DFT results

## non-crystalline HfO₂ (OH coverage 6.7 nm⁻²) carrying the O-Ru(dmpd)* fragment of O-H* + Ru(dmpd)2 → O-Ru(dmpd)* + Hdmpd, reaction Ru(dmpd)* + H2 → RuH* + Hdmpd, 1.19 nm² cell
rev-vdW-DF2//r²SCAN+rVV10 results
remark: not checked against measurements; a structure isn't fully relaxed; one patch of a glass that a learned potential made; the precursor's own reaction is doubtful; the reference surface relaxed to a lower form
net reaction energy with reactants and products at infinite separation: 3.23 eV
energy of desorption of the volatile product: 3.37 eV

## pristine (100) surface of TiN, reaction [C4H3S]* + Mo(CO)6 → [C4H3S]Mo(CO)5* + CO at a full inhibitor layer of thiophene (bound by thiophene → C4H3S* + ½ H2; 3.9 per nm²), less one molecule per cell,, 1.78 nm² cell
rev-vdW-DF2//r²SCAN+rVV10 results
remark: not checked against measurements
net reaction energy with reactants and products at infinite separation: 0.69 eV

## amorphous SiO2 with 4.1 OH per nm², reaction O-H* + MoCl5 → O-MoCl4* + HCl at a full inhibitor layer of (dimethylamino)dimethyl(octyl)silane (bound by SiMe2(nOct)(NMe2) + H* → SiC10H23* + C2H7N; 2.8 per nm²), 1.45 nm² cell
optB88-vdW//r²SCAN+rVV10 results
remark: not checked against measurements; one patch of a glass that a learned potential made; the slab has a lower form
reaction energy to the adsorbed products, relative to the separated reactants: 2.39 eV